rubidium rhodium cobalt sulfide (Rb2RhCo2S4) (space group Fmmm), (110) slab, film thickness 4.9 Å / HSE06 hybrid DFT / E_vac − E_CBM: 2.07 eV
barium aluminum titanium oxide (BaAl2Ti2O8) (space group P-3), (10-11) slab, film thickness 8.2 Å / r2SCAN meta-GGA / E_vac − E_CBM: 2.06 eV
tantalum tungsten molybdenum sulfide (Ta2W2MoS10) (space group Cm), ultrathin sheet, 2-layer stack / HISS (remark: doubtful) / E_vac − E_CBM: 5.78 eV
Ba3RhC3N3(0001) surface (space group P6_3/m), film thickness 11.5 Å / HISS / E_vac − E_CBM: 1.64 eV
InAl3P2Sb2(11-20) surface (space group R3m), film thickness 8.4 Å / vdW-DF2 / E_vac − E_CBM: 4.24 eV
In2SeS(100) surface (space group Pmn2_1), film thickness 10.1 Å / HSE06 hybrid DFT / E_vac − E_CBM: 4.04 eV
NaSnF2Br(010) surface (space group P2_1/m), film thickness 4.0 Å / HSE06 hybrid DFT / E_vac − E_CBM: 1.58 eV
ZrReS4, Bi substituting for Re in a sheet, 1 in 6 / r2SCAN meta-GGA / E_vac − E_CBM: 5.78 eV
cesium bromide (CsBr3) (space group R-3m), (11-20) slab, film thickness 6.4 Å / HSE06 hybrid DFT / E_vac − E_CBM: 4.08 eV
aluminum phosphide (AlP) (space group P4_2/mnm), (001) slab, film thickness 15.6 Å / TASK / E_vac − E_CBM: 3.13 eV
CdHgSSe(100) surface (space group Pmn2_1), film thickness 8.5 Å / DFT (PBEsol) / E_vac − E_CBM: 4.53 eV
lithium barium phosphide (LiBaP) (space group P-6m2), (11-20) slab, film thickness 13.1 Å / r2SCAN meta-GGA / E_vac − E_CBM: 1.84 eV
rubidium gold copper telluride (Rb2AuCuTe2) (space group C2/m), (100) slab, film thickness 8.0 Å / revTPSS / E_vac − E_CBM: 1.92 eV
Hf2PtS3Se3, ultrathin sheet / MS1 / E_vac − E_CBM: 4.67 eV
ZrGeSeTe3 (space group Cmc2_1), ultrathin sheet, 2-layer stack / r2SCAN-L / E_vac − E_CBM: 3.94 eV
Cu2SnS2Se(110) surface (space group Cmc2_1), film thickness 11.6 Å / N12-SX / E_vac − E_CBM: 4.58 eV